[HSE06 with spin–orbit coupling] rhombohedral Ba4PtO6 (R-3c), hole carriers: 600 K Seebeck coefficient when doped to 1e+18 carriers per cubic centimeter = 690 uV/K, 600 K Seebeck coefficient when doped to 1e+19 carriers per cubic centimeter = 492 uV/K, 600 K Seebeck coefficient when doped to 1e+20 carriers per cubic centimeter = 297 uV/K, 600 K Seebeck coefficient when doped to 1e+21 carriers per cubic centimeter = 120 uV/K
[r2SCAN with spin–orbit coupling] B1 NaH, hole carriers: 600 K Seebeck coefficient when doped to 1e+18 carriers per cubic centimeter = 839 uV/K, 600 K Seebeck coefficient when doped to 1e+19 carriers per cubic centimeter = 641 uV/K, 600 K Seebeck coefficient when doped to 1e+20 carriers per cubic centimeter = 443 uV/K, 600 K Seebeck coefficient when doped to 1e+21 carriers per cubic centimeter = 248 uV/K
[r2SCAN with spin–orbit coupling] monoclinic Ti3O5(OH)2 (C2/m), hole carriers (remark: The holes are so heavy that they may hop rather than move in bands, which the calculation assumes): 600 K Seebeck coefficient when doped to 1e+18 carriers per cubic centimeter = 844 uV/K, 600 K Seebeck coefficient when doped to 1e+19 carriers per cubic centimeter = 645 uV/K, 600 K Seebeck coefficient when doped to 1e+20 carriers per cubic centimeter = 447 uV/K, 600 K Seebeck coefficient when doped to 1e+21 carriers per cubic centimeter = 249 uV/K
[HSE06 with spin–orbit coupling] InSbS3 (Pnma), electrons: 600 K Seebeck coefficient when doped to 1e+18 carriers per cubic centimeter = -547 uV/K, 600 K Seebeck coefficient when doped to 1e+19 carriers per cubic centimeter = -350 uV/K, 600 K Seebeck coefficient when doped to 1e+20 carriers per cubic centimeter = -162 uV/K, 600 K Seebeck coefficient when doped to 1e+21 carriers per cubic centimeter = -47 uV/K
[HSE06 with spin–orbit coupling] hexagonal Ca3GaN3 (P6_3/m), hole carriers: 600 K Seebeck coefficient when doped to 1e+18 carriers per cubic centimeter = 735 uV/K, 600 K Seebeck coefficient when doped to 1e+19 carriers per cubic centimeter = 536 uV/K, 600 K Seebeck coefficient when doped to 1e+20 carriers per cubic centimeter = 338 uV/K, 600 K Seebeck coefficient when doped to 1e+21 carriers per cubic centimeter = 144 uV/K
[r2SCAN with spin–orbit coupling] tetragonal In4GeSb2Te (I-42m), n-type conduction (remark: The undoped crystal's own electrons and holes change the coefficient by 10 μV/K or more up to 10¹⁸ per cm³ at 600 K and up to 10¹⁹ at 900 K, and the second set's often at heavier doping and lower temperature too. Those values hang on the gap, and on giving electrons and holes the same relaxation time. r2SCAN usually makes a gap too narrow. HSE06 gives these bands a gap of 0.22 eV): 600 K Seebeck coefficient when doped to 1e+18 carriers per cubic centimeter = -86 uV/K, 600 K Seebeck coefficient when doped to 1e+19 carriers per cubic centimeter = -74 uV/K
[HSE06 with spin–orbit coupling] X1 phase Y2SiO5, n-type conduction: 600 K Seebeck coefficient when doped to 1e+18 carriers per cubic centimeter = -609 uV/K, 600 K Seebeck coefficient when doped to 1e+19 carriers per cubic centimeter = -413 uV/K, 600 K Seebeck coefficient when doped to 1e+20 carriers per cubic centimeter = -229 uV/K, 600 K Seebeck coefficient when doped to 1e+21 carriers per cubic centimeter = -104 uV/K
[r2SCAN with spin–orbit coupling] cubic Cu3AsO4 (P-43m), n-type conduction (remark: The undoped crystal's own electrons and holes change the coefficient by 10 μV/K or more up to 10²¹ per cm³ at 300 K, up to 10²¹ at 600 K and up to 10²¹ at 900 K, and the second set's often at heavier doping and lower temperature too. Those values, of which some even have their sign reversed, hang on the overlap, and on giving electrons and holes the same relaxation time. r2SCAN can close a real gap. HSE06 gives these bands a gap of 0.36 eV): 600 K Seebeck coefficient when doped to 1e+18 carriers per cubic centimeter = -8 uV/K, 600 K Seebeck coefficient when doped to 1e+19 carriers per cubic centimeter = -8 uV/K, 600 K Seebeck coefficient when doped to 1e+20 carriers per cubic centimeter = -9 uV/K, 600 K Seebeck coefficient when doped to 1e+21 carriers per cubic centimeter = -21 uV/K
[HSE06 with spin–orbit coupling] tetragonal SrCuTeF (P4/nmm), n-type conduction: 600 K Seebeck coefficient when doped to 1e+18 carriers per cubic centimeter = -487 uV/K, 600 K Seebeck coefficient when doped to 1e+19 carriers per cubic centimeter = -294 uV/K, 600 K Seebeck coefficient when doped to 1e+20 carriers per cubic centimeter = -139 uV/K, 600 K Seebeck coefficient when doped to 1e+21 carriers per cubic centimeter = -82 uV/K
[r2SCAN with spin–orbit coupling] cubic Ba2DyBiO6 (Fm-3m), n-type conduction: 600 K Seebeck coefficient when doped to 1e+18 carriers per cubic centimeter = -596 uV/K, 600 K Seebeck coefficient when doped to 1e+19 carriers per cubic centimeter = -399 uV/K, 600 K Seebeck coefficient when doped to 1e+20 carriers per cubic centimeter = -210 uV/K, 600 K Seebeck coefficient when doped to 1e+21 carriers per cubic centimeter = -69 uV/K
[r2SCAN with spin–orbit coupling] tetragonal MgRuSn4 (I4/mcm), hole carriers (remark: The undoped crystal's own electrons and holes change the coefficient by 10 μV/K or more up to 10²¹ per cm³ at 300 K, up to 10²¹ at 600 K and up to 10²¹ at 900 K, and the second set's often at heavier doping and lower temperature too. Those values, of which some even have their sign reversed, hang on the overlap, and on giving electrons and holes the same relaxation time. HSE06 gives these bands no gap): 600 K Seebeck coefficient when doped to 1e+18 carriers per cubic centimeter = -2 uV/K, 600 K Seebeck coefficient when doped to 1e+19 carriers per cubic centimeter = -1 uV/K, 600 K Seebeck coefficient when doped to 1e+20 carriers per cubic centimeter = 1 uV/K, 600 K Seebeck coefficient when doped to 1e+21 carriers per cubic centimeter = 15 uV/K
[hybrid DFT (HSE06)] monoclinic CaBi2O4 (C2/c), n-type conduction: 600 K Seebeck coefficient when doped to 1e+18 carriers per cubic centimeter = -630 uV/K, 600 K Seebeck coefficient when doped to 1e+19 carriers per cubic centimeter = -433 uV/K, 600 K Seebeck coefficient when doped to 1e+20 carriers per cubic centimeter = -246 uV/K, 600 K Seebeck coefficient when doped to 1e+21 carriers per cubic centimeter = -84 uV/K
[HSE06 with spin–orbit coupling] rhombohedral HgGa2Se2 (R-3m), hole carriers: 600 K Seebeck coefficient when doped to 1e+18 carriers per cubic centimeter = 562 uV/K, 600 K Seebeck coefficient when doped to 1e+19 carriers per cubic centimeter = 365 uV/K, 600 K Seebeck coefficient when doped to 1e+20 carriers per cubic centimeter = 182 uV/K, 600 K Seebeck coefficient when doped to 1e+21 carriers per cubic centimeter = 90 uV/K
[HSE06 with spin–orbit coupling] double perovskite La2MgSnO6, n-type conduction: 600 K Seebeck coefficient when doped to 1e+18 carriers per cubic centimeter = -504 uV/K, 600 K Seebeck coefficient when doped to 1e+19 carriers per cubic centimeter = -309 uV/K, 600 K Seebeck coefficient when doped to 1e+20 carriers per cubic centimeter = -129 uV/K
[r2SCAN with spin–orbit coupling] trigonal GaGeAsS (P3m1), n-type conduction (remark: The undoped crystal's own electrons and holes change the coefficient by 10 μV/K or more up to 10¹⁸ per cm³ at 900 K, and the second set's often at heavier doping and lower temperature too. Those values hang on the gap, and on giving electrons and holes the same relaxation time. r2SCAN usually makes a gap too narrow. HSE06 gives these bands a gap of 1.50 eV): 600 K Seebeck coefficient when doped to 1e+18 carriers per cubic centimeter = -625 uV/K, 600 K Seebeck coefficient when doped to 1e+19 carriers per cubic centimeter = -428 uV/K, 600 K Seebeck coefficient when doped to 1e+20 carriers per cubic centimeter = -242 uV/K, 600 K Seebeck coefficient when doped to 1e+21 carriers per cubic centimeter = -96 uV/K
[HSE06 with spin–orbit coupling] tetragonal SrZn2WN4 (I-42m), hole carriers: 600 K Seebeck coefficient when doped to 1e+18 carriers per cubic centimeter = 736 uV/K, 600 K Seebeck coefficient when doped to 1e+19 carriers per cubic centimeter = 539 uV/K, 600 K Seebeck coefficient when doped to 1e+20 carriers per cubic centimeter = 346 uV/K, 600 K Seebeck coefficient when doped to 1e+21 carriers per cubic centimeter = 186 uV/K
[r2SCAN with spin–orbit coupling] monoclinic Na2CS3 (C2/c), n-type conduction: 600 K Seebeck coefficient when doped to 1e+18 carriers per cubic centimeter = -645 uV/K, 600 K Seebeck coefficient when doped to 1e+19 carriers per cubic centimeter = -447 uV/K, 600 K Seebeck coefficient when doped to 1e+20 carriers per cubic centimeter = -252 uV/K, 600 K Seebeck coefficient when doped to 1e+21 carriers per cubic centimeter = -86 uV/K
[HSE06 with spin–orbit coupling] MgBe2Te3 (Cc), electrons: 600 K Seebeck coefficient when doped to 1e+18 carriers per cubic centimeter = -491 uV/K, 600 K Seebeck coefficient when doped to 1e+19 carriers per cubic centimeter = -299 uV/K, 600 K Seebeck coefficient when doped to 1e+20 carriers per cubic centimeter = -155 uV/K, 600 K Seebeck coefficient when doped to 1e+21 carriers per cubic centimeter = -54 uV/K
[HSE06 with spin–orbit coupling] orthorhombic ZrGeTe4 (Cmc2_1), hole carriers: 600 K Seebeck coefficient when doped to 1e+18 carriers per cubic centimeter = 481 uV/K, 600 K Seebeck coefficient when doped to 1e+19 carriers per cubic centimeter = 301 uV/K, 600 K Seebeck coefficient when doped to 1e+20 carriers per cubic centimeter = 151 uV/K, 600 K Seebeck coefficient when doped to 1e+21 carriers per cubic centimeter = 58 uV/K
[HSE06 with spin–orbit coupling] hexagonal CaZnOS (P6_3mc), n-type conduction: 600 K Seebeck coefficient when doped to 1e+18 carriers per cubic centimeter = -421 uV/K, 600 K Seebeck coefficient when doped to 1e+19 carriers per cubic centimeter = -230 uV/K, 600 K Seebeck coefficient when doped to 1e+20 carriers per cubic centimeter = -81 uV/K
[HSE06 with spin–orbit coupling] Sr3LaTa3O12 (R3m), electrons: 600 K Seebeck coefficient when doped to 1e+18 carriers per cubic centimeter = -660 uV/K, 600 K Seebeck coefficient when doped to 1e+19 carriers per cubic centimeter = -462 uV/K, 600 K Seebeck coefficient when doped to 1e+20 carriers per cubic centimeter = -273 uV/K, 600 K Seebeck coefficient when doped to 1e+21 carriers per cubic centimeter = -118 uV/K
[HSE06 with spin–orbit coupling] c-Zr3N4 (I-43d), electrons: 600 K Seebeck coefficient when doped to 1e+18 carriers per cubic centimeter = -526 uV/K, 600 K Seebeck coefficient when doped to 1e+19 carriers per cubic centimeter = -329 uV/K, 600 K Seebeck coefficient when doped to 1e+20 carriers per cubic centimeter = -149 uV/K, 600 K Seebeck coefficient when doped to 1e+21 carriers per cubic centimeter = -43 uV/K
[r2SCAN with spin–orbit coupling] orthorhombic Bi3NbO7 (C222_1), hole carriers: 600 K Seebeck coefficient when doped to 1e+18 carriers per cubic centimeter = 765 uV/K, 600 K Seebeck coefficient when doped to 1e+19 carriers per cubic centimeter = 567 uV/K, 600 K Seebeck coefficient when doped to 1e+20 carriers per cubic centimeter = 369 uV/K, 600 K Seebeck coefficient when doped to 1e+21 carriers per cubic centimeter = 173 uV/K
[r2SCAN with spin–orbit coupling] Zr2O(AsO4)2 (C2/m), electrons: 600 K Seebeck coefficient when doped to 1e+18 carriers per cubic centimeter = -822 uV/K, 600 K Seebeck coefficient when doped to 1e+19 carriers per cubic centimeter = -624 uV/K, 600 K Seebeck coefficient when doped to 1e+20 carriers per cubic centimeter = -425 uV/K, 600 K Seebeck coefficient when doped to 1e+21 carriers per cubic centimeter = -228 uV/K
[r2SCAN with spin–orbit coupling] tetragonal AgBiOS (P4/nmm), n-type conduction (remark: The undoped crystal's own electrons and holes change the coefficient by 10 μV/K or more up to 10¹⁸ per cm³ at 900 K, and the second set's often at heavier doping and lower temperature too. Those values hang on the gap, and on giving electrons and holes the same relaxation time. r2SCAN usually makes a gap too narrow. HSE06 gives these bands a gap of 1.12 eV): 600 K Seebeck coefficient when doped to 1e+18 carriers per cubic centimeter = -428 uV/K, 600 K Seebeck coefficient when doped to 1e+19 carriers per cubic centimeter = -242 uV/K, 600 K Seebeck coefficient when doped to 1e+20 carriers per cubic centimeter = -104 uV/K
[HSE06 with spin–orbit coupling] FeOCl-type ZrNI, n-type conduction: 600 K Seebeck coefficient when doped to 1e+18 carriers per cubic centimeter = -534 uV/K, 600 K Seebeck coefficient when doped to 1e+19 carriers per cubic centimeter = -336 uV/K, 600 K Seebeck coefficient when doped to 1e+20 carriers per cubic centimeter = -140 uV/K
[HSE06 with spin–orbit coupling] Cu4TiS4 (I-42m), holes: 600 K Seebeck coefficient when doped to 1e+18 carriers per cubic centimeter = 757 uV/K, 600 K Seebeck coefficient when doped to 1e+19 carriers per cubic centimeter = 559 uV/K, 600 K Seebeck coefficient when doped to 1e+20 carriers per cubic centimeter = 363 uV/K, 600 K Seebeck coefficient when doped to 1e+21 carriers per cubic centimeter = 179 uV/K
[HSE06 with spin–orbit coupling] trigonal MgBe2P2 (P-3m1), hole carriers: 600 K Seebeck coefficient when doped to 1e+18 carriers per cubic centimeter = 592 uV/K, 600 K Seebeck coefficient when doped to 1e+19 carriers per cubic centimeter = 395 uV/K, 600 K Seebeck coefficient when doped to 1e+20 carriers per cubic centimeter = 208 uV/K, 600 K Seebeck coefficient when doped to 1e+21 carriers per cubic centimeter = 74 uV/K
[HSE06 with spin–orbit coupling] rhombohedral CaIn2P2 (R-3m), n-type conduction: 600 K Seebeck coefficient when doped to 1e+18 carriers per cubic centimeter = -544 uV/K, 600 K Seebeck coefficient when doped to 1e+19 carriers per cubic centimeter = -350 uV/K, 600 K Seebeck coefficient when doped to 1e+20 carriers per cubic centimeter = -188 uV/K, 600 K Seebeck coefficient when doped to 1e+21 carriers per cubic centimeter = -86 uV/K
[r2SCAN with spin–orbit coupling] NaBaPdH3 (P63/mmc), holes: 600 K Seebeck coefficient when doped to 1e+18 carriers per cubic centimeter = 664 uV/K, 600 K Seebeck coefficient when doped to 1e+19 carriers per cubic centimeter = 466 uV/K, 600 K Seebeck coefficient when doped to 1e+20 carriers per cubic centimeter = 271 uV/K, 600 K Seebeck coefficient when doped to 1e+21 carriers per cubic centimeter = 98 uV/K
[r2SCAN with spin–orbit coupling] BaAl2P2 (P21/c), electrons (remark: The undoped crystal's own electrons and holes change the coefficient by 10 μV/K or more up to 10¹⁸ per cm³ at 900 K, and the second set's often at heavier doping and lower temperature too. Those values hang on the gap, and on giving electrons and holes the same relaxation time. r2SCAN usually makes a gap too narrow. HSE06 gives these bands a gap of 1.56 eV): 600 K Seebeck coefficient when doped to 1e+18 carriers per cubic centimeter = -667 uV/K, 600 K Seebeck coefficient when doped to 1e+19 carriers per cubic centimeter = -469 uV/K, 600 K Seebeck coefficient when doped to 1e+20 carriers per cubic centimeter = -276 uV/K, 600 K Seebeck coefficient when doped to 1e+21 carriers per cubic centimeter = -113 uV/K
[r2SCAN with spin–orbit coupling] tetragonal Cu2MgSiTe4 (I-42m), n-type conduction (remark: The undoped crystal's own electrons and holes change the coefficient by 10 μV/K or more up to 10¹⁸ per cm³ at 900 K, and the second set's often at heavier doping and lower temperature too. Those values hang on the gap, and on giving electrons and holes the same relaxation time. r2SCAN usually makes a gap too narrow. HSE06 gives these bands a gap of 1.37 eV): 600 K Seebeck coefficient when doped to 1e+18 carriers per cubic centimeter = -552 uV/K, 600 K Seebeck coefficient when doped to 1e+19 carriers per cubic centimeter = -356 uV/K, 600 K Seebeck coefficient when doped to 1e+20 carriers per cubic centimeter = -183 uV/K, 600 K Seebeck coefficient when doped to 1e+21 carriers per cubic centimeter = -89 uV/K